Simulation summary

With r²SCAN, with HSE06's ε∞, we obtain for nickel metavanadate (NiV$_2$O$_6$) (P2$_1$/c) a static relative permittivity of 24.9. Calculations on RbTlEr$_4$Ta$_2$W$_4$O$_{24}$ (P-1) with PBE0 yield a static relative permittivity of 8.8. Calculations on NbMn$_2$P$_{12}$ (C2/c) with r²SCAN+U, with PBEsol+U's ε∞ yield a static relative permittivity of 22.5. With r²SCANh, we obtain for BiSbB$_6$O$_{12}$ (P2) a static relative permittivity of 9.7. With r²SCAN+U, with HSE06's ε∞, we obtain for nickel tantalate (NiTa$_2$O$_6$) (P321) a static relative permittivity of 61.4. In the lab, NiTa2O6 (P42/mnm) shows a static permittivity of 25 (ceramic, at microwave frequency). With B3LYP, we obtain for NaAl(CN2)2 (Pnnm) a static relative permittivity of 8.7. Calculations on La$_4$ScGaAl$_2$O$_{12}$ (R-3) with r2SCAN yield a static relative permittivity of 29.8. Calculations on hexagonal gadolinium orthoferrite (P6$_3$cm) with r²SCAN+U, with HSE06's ε∞ yield a static relative permittivity of 15.4. Calculations on Hg$_3$SnO$_2$F$_6$ (R-3m) with B3LYP yield a static relative permittivity of 8.7. With PBE0, we obtain for lutetium oxide (Lu$_2$O$_3$) (C2/m) a static relative permittivity of 14.8. As measured, Lu2O3 (cubic, Ia-3) has a static permittivity of 12.5 (bulk value). With r²SCAN+U, with HSE06's ε∞, we obtain for yttrium orthoferrite (YFeO$_3$) (R3c) a static relative permittivity of 20.2. Calculations on La$_3$YGa$_4$O$_{12}$ (R3c) with r2SCAN yield a static relative permittivity of 29.8.